DFT results

Al6PSb3As2 in Pm was studied in RPBE (remark: doubtful: it includes the strain energy of another functional's geometry), where its energy relative to the composition-weighted average of Al<sub>6</sub>PAs<sub>5</sub> and Al<sub>6</sub>PSb<sub>5</sub> in their Pm forms equals 23.92 meV atom⁻¹.